{"formula": "Rb2VCl3F", "sg": "Immm", "case": "+0.8% uniaxial strain along [001]", "xc": "r2SCAN", "remark": "not the ground state", "net magnetic moment [μB per atom]": 0.43}